Calculated properties

DLPNO-CCSD(T)/CBS//B3LYP-D4 plus ωB97M-V/SMD solvation run on the aqueous cleavage of the Si-Ge bond of Si(GeH3)(OH)2-GeH3 (a cluster model of SiGe) by water, no further explicit waters, etchant at 1 mol/L, an alternative to the lowest path found, direct path with no adduct (remark: this method missed its lab check; ωB97M-V's barriers for Ge and SiGe are far above those from measured etch rates) finished: Δ‡G at 25 °C (greatest increase from the reactants or any preceding local minimum) = 135.5 kJ/mol
r2SCAN+rVV10 run on unsupported (110) nanosheet comprising 8 cationic layers of m-Hf0.5Zr0.5O2 (P21/c), alternating Hf and Zr planes, 1 O adsorbed as peroxide on each surface per 38 Å² cell (remark: not checked against measurements) finished: vertical distance from cation layer 7 to cation layer 8, counted from the face where the vacuum level is higher = 1.242 Å
HSE06 on r2SCAN geometries run on amorphous Ga2O3, Ga atom (bonded to 4 O; 3.96 Å from the defect) at an O vacancy with one H 2.4 Å away (charge -1; as H on metal; the missing O was bonded to 4 Ga; the metals nearest to the vacant site are Ga at 1.2 Å, Ga at 1.5 Å, Ga at 3.2 Å, Ga at 3.4 Å and Ga at 3.4 Å) (remark: such values missed their lab check; a learned potential made the glass; metals trap two of the electrons) finished: ⁷¹Ga C_Q = 13.9 MHz
r2SCAN+rVV10 run on hydroxylated monoclinic HfO2(001), with 7.6 bridging OH per nm², band of the antisymmetric Hf-O stretch of O bonded to three Hf (mixed with the bend of OH bonded to two Hf; the highest in wavenumber of 3 such; one mode per cell) at the reacting site after the step O-H* + O-HfCl3* → (O)2HfCl2* + HCl (earlier: HfCl4 binds at O-H and loses Cl as HCl; one surface proton had also moved), 1.1 nm² cell (remark: not checked against measurements; the product may have lower forms) finished: out-of-plane IR intensity per cell = 54 km/mol
DFT (PBEsol) run on CoAl (space group Pm-3m), O atoms randomly occupying interstitial sites, concentration of 11.8 per 100 lattice sites, magnetic moments initialized parallel (remark: the interstitials may not be on their most stable site; not fully relaxed) finished: typical O–O nearest-neighbor distance = 2.53 Å, typical distance d(O–Al) to the closest Al atom = 1.83 Å, typical distance d(O–Co) to the closest Co atom = 1.88 Å, typical Al–Al nearest-neighbor distance = 2.78 Å, typical distance d(Al–Co) to the closest Co atom = 2.37 Å, typical Co–Co nearest-neighbor distance = 2.66 Å
HSE06 hybrid DFT run on monoclinic ZrO2 (space group P21/c), In on Zr's site, charge 0, spin 1/2, about C1 symmetry, nucleus: Zr with 7 O at 2.06 to 2.28 Å, 2.13 Å from the atom with the most spin (remark: a lower, rearranged state exists; the isotropic part is numerically unsure by about 3 MHz; the isotropic part lacks core polarization) finished: ⁹¹Zr isotropic hyperfine coupling constant = 10.0 MHz
rev-vdW-DF2 run on RhCl(CO) on Al/Rh-terminated RhAl(110) with 4.0 preadsorbed Cl atoms/nm², 1.01 nm² surface supercell (remark: the layer rearranges into a higher form than its reference, and a lower one may exist) finished: adsorbate net charge from Bader charge analysis = -1.27 e, change in surface work function after adsorption = 0.63 eV, highest unscaled harmonic adsorbate frequency ω_max = 1836 cm-1
r2SCAN-D4//ωB97X-D3(BJ) run on gas-phase abstraction TaH3Cp2 + NH2 → TaH2Cp2 + NH3 (remark: the same calculation in ωB97M-V missed its lab check on activation energies; strong spin-orbit coupling is left out) finished: enthalpy barrier at 298 K with respect to the free reactants on the doublet potential energy surface = -17.5 kJ/mol
r2SCAN ΔSCF run on 4H-SiC, Ge_Si-As_Si associate, 4H polytype, charge +1, on the Si site with 4 C at 1.88 to 1.89 Å and the Si site with 4 C at 1.89 to 1.90 Å, atom: C with 2 Si at 1.89 Å, 1 As at 1.91 Å and 1 Ge at 1.98 Å, 1.9 Å from the defect (remark: such values missed their lab check) finished: C 1s core-level shift relative to the same site in the perfect crystal = 1.13 eV, C 1s BE shift referenced to the mean over C sites in the pristine host = 1.11 eV, initial-state contribution to the C 1s core-level shift relative to the same site in the perfect crystal = 1.35 eV, ΔEB(C 1s) due to final-state effects (vs. the same site in the pristine host) = -0.22 eV
CCSD(T) with measured sublimation enthalpies run on reaction Ir(MeCp)(chd)(g) + 6 NH3(g) → Ir(s) + C6H6(g) + 6 HCN(g) + 21/2 H2(g), chd: 1,3-cyclohexadiene finished: reaction enthalpy at 298 K = 9.83 eV
LC-ωPBE-D3(BJ)/SMD//B3LYP-D4 run on aqueous Si–Si bond cleavage in Si(SiH3)2F-SiH3 (a cluster model of silicon) by H2O with the assistance of NH3, extra explicit waters: 3, etchant: 1 M, mechanism: associative (remark: this method missed its lab check) finished: ΔGRC relative to isolated reactants (T = 25 °C) = 20.4 kJ/mol, ΔG_TS1 referenced to the separate reactants (Si–O bond making and H transfer, T = 25 °C) = 24.1 kJ/mol, G_rel of the 1st intermediate (adduct, T = 25 °C, referenced to separated reactants) = 16.6 kJ/mol, Gibbs energy change from the separated reactants to transition state 2 (Si–Si bond scission) at 25 °C = 57.2 kJ/mol, Gibbs free energy change at 25 °C from the separated reactants to the second intermediate, with the bond broken and a new group bonded to the central atom = 58.8 kJ/mol, Gibbs energy ΔG of the post-reactive complex relative to the reactants at infinite separation (25 °C) = -76.5 kJ/mol
rev-vdW-DF2 with spin-orbit coupling run on AbC/AbC-stacked PtSSe over HfS2 (S, Pt and Se planes from the bottom up), stacking written from the bottom layer up, anion sites capitalized, lattice mismatch fully accommodated by strain (remark: not checked against measurements) finished: E_VBM − E_vac (top-side vacuum, k at 0.28 of Γ→K) = -5.459 eV, fraction of the VBM state localized on layer 1 from the bottom = 17 %, fraction of the VBM state localized on layer 2 from the bottom = 83 %, EC(M) − E_vac,top = -4.794 eV, layer 1 character of the conduction-band minimum (bottom layer = 1) = 99 %, layer 2 character of the conduction-band minimum (bottom layer = 1) = 1 %
r2SCAN+rVV10 run on bare (110)-oriented Mo, band of the bend of CH bonded to two C and two Mo (mixed with the C-C stretch of CH bonded to two C and two Mo; the 3rd highest in wavenumber of 7 such; 2 modes per cell) at the reacting site after the step RuCp2 → Ru(C5H5)* + C5H5*, 1.1 nm² supercell (remark: such values missed their lab check in r2SCAN+rVV10; the product may have lower forms) finished: minimum harmonic wavenumber among the band's modes = 1230 cm-1, harmonic wave number of the uppermost mode in the band = 1248 cm-1
optB88-vdW//rev-vdW-DF2 run on the reaction Ni(acac)2(g) + 8 O2(g) → Ni(s) + 10 CO2(g) + 7 H2(g), acac: acetylacetonate (remark: this method missed its lab check, putting depositions too far uphill) finished: ΔEel for the reaction = -30.23 eV, thermodynamic driving force as ΔG of reaction at 200 °C, each gas at 1 bar = -35.92 eV, thermodynamic driving force as ΔG of reaction at 300 °C, each gas at 1 bar = -36.86 eV, thermodynamic driving force as ΔG of reaction at 400 °C, each gas at 1 bar = -37.83 eV
RPBE//rev-vdW-DF2 run on AlH3Br adsorbed on Al-terminated D023-ZrAl3(110) (remark: the same calculation in rev-vdW-DF2 missed its lab check; some starts fell apart, so it may be short-lived) finished: formation energy relative to Al(s), HBr(g) and H2(g) = -1.78 eV
r2SCAN+rVV10 run on p(2×2) buckled-dimer reconstruction of clean Ge(100), band of the antisymmetric N-C stretch of CH3 bonded to N (mixed with the rock of CH3 bonded to N; the higher in wavenumber of 2 such; 4 modes per cell) at the reacting site after the step Hf(NMe2)4 → Hf(NMe2)3* + NMe2*, 1.3 nm² supercell (remark: the product may have lower forms) finished: d_avg of the bonds involved in the stretching mode = 1.454 Å, axial component of the bond's Cartesian interatomic force constant = 19.6 eV/Å², proportion of the band due to the named motion = 77 %